Crystal & Symmetry & Functional & Remark & Result \\
\hline
ordered ZnSn0.5Ge0.5As2 & I-4 & DFT-r2SCAN & signs depend on the cell's orientation & piezoelectric coefficient e14 0.09 C m⁻²; piezoelectric coefficient e15 -0.02 C m⁻²; piezoelectric coefficient e31 -0.01 C m⁻²; piezoelectric coefficient e36 0.14 C m⁻² \\
K2PdF6 (potassium hexafluoropalladate(IV)) & P-3m1 & DFT-r2SCAN & - & K root mean square displacement (1D RMSD) at 0 K 0.063 angstrom; Pd root mean square displacement (1D RMSD) at 0 K 0.038 angstrom; F root mean square displacement (1D RMSD) at 0 K 0.069 angstrom \\